Ti2NbAl9 (C2/m) (+2% biaxial strain in the (001) plane) was studied in r2SCAN meta-GGA, where its volume equals 16.1 A^3/atom.
Within HSE06 hybrid DFT, AgCu3Au3In (P-6m2) (at 9 GPa) is found to have a theoretical band-gap energy of 0.00 eV.
Within SevenNet-l3i5 (machine-learned potential), ScTe2 (Immm) (+1.5% uniaxial strain along [010]) is found to have a volume of 28.3 A^3/atom.
ZrPt6Al (P4/mmm) was studied in MACE-MPA-0 (machine-learned potential), where its elastic modulus C44 equals 109.0 GPa, its Voigt-Reuss-Hill Poisson ratio ν_VRH equals 0.335, its longitudinal sound velocity vl (polycrystalline) equals 4.561 km s⁻¹, its vt (polycrystal) equals 2.272 km s⁻¹ and its θD from elastic constants equals 302.2 K.
Fe5Sn2Si (Cmmm) was studied in PBEsol+DMFT (remark: not the ground state), where its long-time d-shell moment in the paramagnet (maximum over sites) equals 2.262 μB and its instantaneous d-shell moment (maximum over sites) equals 2.542 μB.
Within r2SCAN meta-GGA, Pb3CdSe4 (P4/mmm) (+2% biaxial strain in the (100) plane) is found to have a lattice parameter c of 12.33 Å, a ρ of 7.576 g/cm³, an average nearest-neighbor distance of 2.949 Å, a min. Cd–1NN distance of 2.858 Å, a largest Cd–ligand distance in the first coordination shell of 3.056 Å and a strain along the (100) plane normal of -1.467 %.
Within HSE06 hybrid DFT, Ca3SnF2 (Cmcm) (at 1 GPa) is found to have a theoretical Eg^dir of 1.514 eV and a median optical transition energy of 2.852 eV.
tetragonal dichromium boride was studied in N12-SX, where its theoretical band-gap energy equals 0.00 eV. Experimentally, it has a band gap of 0 eV (tetragonal, metallic, no gap).
Within MACE-MPA-0 (machine-learned potential), CuIn2AsSe2 (I-4m2) is found to have an elastic modulus C44 of 28.98 GPa, a Voigt-Reuss-Hill Poisson ratio ν_VRH of 0.329, a longitudinal sound velocity vl (polycrystalline) of 3.765 km s⁻¹, a vt (polycrystal) of 1.899 km s⁻¹ and a θD from elastic constants of 211.7 K.
Within GW (G₀W₀@HSE06), CsMnSb (P4/nmm) (on the lattice of RbMnSb) is found to have a theoretical Eg^dir of 1.161 eV.
Within LAK, Ga2AlB2N5 (R3m) (at 6 GPa) is found to have a theoretical Eg^dir of 4.039 eV.
C2ClNO (P-1) (at 0.5 GPa) was studied in rev-vdW-DF2, where its volume equals 16.3 A^3/atom.
Within PET-OMat-S (machine-learned potential), Mo2RuTe4 (P-1) is found to have a volume of 25.8 A^3/atom.
Within DFT (PBEsol), WCo4Al3 (I4/mmm) is found to have an elastic modulus C13 of 155.5 GPa, an elastic modulus C33 of 315.6 GPa, an elastic modulus C44 of 137.0 GPa, a maximum local spin moment of 0.750 μB, a Voigt-Reuss-Hill Poisson ratio ν_VRH of 0.279 and a longitudinal sound velocity vl (polycrystalline) of 6.355 km s⁻¹.
Within DFT (PBEsol), Cu2HgSiS2Se2 (Fmm2) is found to have a vt (polycrystal) of 2.131 km s⁻¹ and a θD from elastic constants of 260.6 K.
Ag2Ga2SSe3 (P1) (P1 order with 50% unlike pairs) was studied in r2SCAN meta-GGA, where its ρ equals 5.433 g/cm³, its average nearest-neighbor distance equals 2.390 Å, its unit-cell edge length a equals 6.961 Å, its cell length b equals 7.204 Å and its lattice parameter c equals 8.075 Å.